DFT results

| Formula | Case | Theory | Remark | Photon energy at which the O K-edge absorption cross section first reaches 0.25 Mb [eV] | Spectral centroid Ec of the oxygen K-edge absorption in the range 528 to 548 eV [eV] | Location of the 1st of 2 maxima in the O K-edge absorption cross-section [eV] | O K-edge absorption peak energy (2nd of 2 peaks) [eV] |
|---|---|---|---|---|---|---|---|
| reduced-density amorphous InGaZnO4 (ρ = 4.75 g cm⁻³) | O atom (neighbours Ga at 1.87 Å (which has 5 O), Ga at 1.87 Å (4 O), Ga at 1.96 Å (5 O)), defect-free quenched configuration #7, spectral broadening 1 eV, measured ZnO peak used as the energy calibration standard | r²SCAN with half a core hole | such values missed their lab check; a learned potential made the glass | 533.46 | 539.28 | 537.6 | 538.9 |